Simulation summary

r²SCAN predicts that Cd8S4SeTe3 in P1 has a lattice parameter a of 4.362 angstrom, a lattice parameter b of 8.358 angstrom and a unit-cell parameter c of 13.54 angstrom. r²SCAN gives Sc substituting for Ti (12-fold site) in TiW in R3 (1 in 16) a lattice parameter a of 7.184 angstrom, a unit-cell parameter c of 8.798 angstrom, an average bond length at the dopant site (12 nearest neighbors) of 2.899 angstrom and a lattice volume change on a per-atom basis of 0.729 %. r²SCAN gives Hf2SnGeO8 in C2/m a lattice parameter a of 9.386 angstrom, a lattice parameter b of 6.247 angstrom and a unit-cell parameter c of 4.736 angstrom. r2SCAN+rVV10 predicts that Na incorporated on the Hf sublattice (NaHf) in HfTe3 in P2_1/m (sublattice concentration 1/8) has a lattice parameter a of 5.920 angstrom, a lattice parameter b of 3.896 angstrom, a unit-cell parameter c of 10.39 angstrom, an average bond length at the dopant site (8 nearest neighbors) of 3.186 angstrom and a lattice volume change on a per-atom basis of 2.287 %. r²SCAN predicts that Pd incorporated on the In sublattice (PdIn) in thortveitite-type In2O7Si2 (sublattice concentration 1/6) has a lattice parameter a of 6.665 angstrom, a lattice parameter b of 8.598 angstrom, a unit-cell parameter c of 4.696 angstrom, an average bond length at the dopant site (6 nearest neighbors) of 2.134 angstrom and a lattice volume change on a per-atom basis of -0.721 %. r²SCAN predicts that HfN3Zn3Zr17 in P1 has a lattice parameter a of 7.687 angstrom, a lattice parameter b of 7.739 angstrom and a unit-cell parameter c of 8.893 angstrom. r2SCAN+rVV10 predicts that Ni incorporated on the Hf sublattice (NiHf) in 1T-HfS2 in P-3m1 (sublattice concentration 1/9) has a lattice parameter a of 3.596 angstrom, a unit-cell parameter c of 5.898 angstrom, an average bond length at the dopant site (6 nearest neighbors) of 2.342 angstrom and a lattice volume change on a per-atom basis of -1.622 %. r²SCAN gives Ge incorporated on the Ga sublattice (GeGa) (site 3 of 4) in As5Ga6P in Pmm2 (sublattice concentration 1/12) a lattice parameter a of 3.996 angstrom, a lattice parameter b of 12.06 angstrom, a unit-cell parameter c of 5.637 angstrom, an average bond length at the dopant site (4 nearest neighbors) of 2.500 angstrom and a lattice volume change on a per-atom basis of 1.464 %. r²SCAN gives CuLaNiY in Amm2 a lattice parameter a of 4.383 angstrom, a lattice parameter b of 3.810 angstrom, a unit-cell parameter c of 10.70 angstrom, a density of 6.508 g cm⁻³, a mean distance to the closest neighbouring atom of 2.771 angstrom and a shortest interatomic distance of 2.640 angstrom. r²SCAN gives BGaNP in P3m1 a lattice parameter a of 3.188 angstrom and a unit-cell parameter c of 5.357 angstrom. r²SCAN gives NiP2 in Pnnm a lattice parameter a of 4.360 angstrom, a lattice parameter b of 5.450 angstrom and a unit-cell parameter c of 3.464 angstrom. r²SCAN gives P incorporated on the Se sublattice (PSe) in AgAlSSe in I2_12_12_1 (sublattice concentration 1/8) a lattice parameter a of 5.779 angstrom, a lattice parameter b of 5.902 angstrom, a unit-cell parameter c of 10.64 angstrom, an average bond length at the dopant site (4 nearest neighbors) of 2.386 angstrom and a lattice volume change on a per-atom basis of -0.599 %. GGA-PBEsol gives Mn incorporated on the Cr sublattice (MnCr) in CCrFe2Sn in P4/mmm (25% Mn-doped) a lattice parameter a of 3.828 angstrom, a unit-cell parameter c of 3.856 angstrom, an average bond length at the dopant site (2 nearest neighbors) of 1.920 angstrom and a lattice volume change on a per-atom basis of -0.396 %. r²SCAN predicts that La6PtSe5 in C2/m has a lattice parameter a of 7.514 angstrom, a lattice parameter b of 12.96 angstrom, a unit-cell parameter c of 7.491 angstrom, a density of 6.878 g cm⁻³, a mean distance to the closest neighbouring atom of 3.015 angstrom and a β (conventional cell) of 109.6 degrees. r²SCAN predicts that Au incorporated on the Sn sublattice (AuSn) in NiAs-type CuSn in P6_3/mmc (sublattice concentration 1/16) has a lattice parameter a of 4.110 angstrom, a unit-cell parameter c of 5.027 angstrom, an average bond length at the dopant site (6 nearest neighbors) of 2.677 angstrom and a lattice volume change on a per-atom basis of -1.097 %. r²SCAN gives CdS3SeZn3 in Pmm2 a lattice parameter a of 3.931 angstrom, a lattice parameter b of 3.931 angstrom and a unit-cell parameter c of 11.24 angstrom.